First-principles data

At the r²SCAN+rVV10 level, the reaction O-WF5* + N2H4 → O-WF4(NHNH2)* + HF (co-reactant's ligand exchange; following O-H* + WF6 → O-WF5* + HF; the grafted W is bonded to one O of the surface) on α-cristobalite SiO2(101) with 4.9 single silanols per nm² (1.63 nm² cell) (remark: this method missed its lab check on barriers; a higher saddle may lie on the way; a lower path may exist) shows a ΔE‡ (from the adsorbed state) of 1.24 eV, a TS energy vs. separated reactants of 0.12 eV and an E_a,rev (from adsorbed products) of 0.28 eV.
According to HSE06-D3(BJ)//r²SCAN+rVV10 with a ωB97M-V cluster correction, the etch step (*N)2SiF2 + HCl(g) + NH3(g) → (*N)SiClF2 + *NH + NH3(g) (HCl breaking the Si-N back bond, with NH3 as the proton's relay; once the site has reacted with 1 HF; the site also has a dative bond to *NH2) on β-Si3N4(0001) (NH2: 6.0 nm⁻², NH: 6.0 nm⁻²) (1.50 nm² cell) (remark: r2SCAN+rVV10 missed its lab check on barriers; a higher saddle may lie on the way; other bonds change too; the saddle covers only a later part of the step) has a barrier height ΔE‡ above the adsorbed pre-reaction complex of 2.87 eV and an E_TS (relative to separated reactants) of 1.31 eV.
At the rev-vdW-DF2//r²SCAN+rVV10 level, the reaction Ga(CH3)2* + H* → GaCH3* + CH4(g) (elimination from an adsorbed fragment; the group's CH3 leaves with the other site's H, and its Ga atom bonds to that site) at two bonded surface atoms (Si-Ga(CH3)2 and Si-H) on otherwise passivated Si(110):H surface (1.25 nm² cell) (remark: not checked against measurements) shows a barrier height ΔE‡ of 1.93 eV and an activation barrier for the reverse reaction, starting from the adsorbed products of 1.15 eV.